First-principles data

crystal & space group & functional & remark & E_mix (ref. ZrPtSi2 and ZrPtGe2, both Pmn21) [meV per atom] \\
\hline
monoclinic Zr2Pt2Si3Ge & Pm, #6 & r2SCAN & doubtful: it includes the strain energy of another functional's geometry & 22.65 \\